DFT results

Crystal & Case & Method & Lowest Wiberg bond order from Bi to the ligand's carboxyl O & Highest Wiberg bond order from Bi to the ligand's carboxyl O & Wiberg bond order from Bi to the ligand's amine N & Wiberg bond order from Bi to water \\
\hline
aqueous [Bi(C10H12N2O8)(H2O)2]⁻ ion & dodecahedral, singlet, ligand bound by 2 amine N and 4 carboxyl O; ligand, in any protonation state: ethylenediaminetetraacetate & ωB97M-V/SMD//B3LYP-D4 with no outer waters & 0.25 & 0.32 & 0.29 & 0.12 \\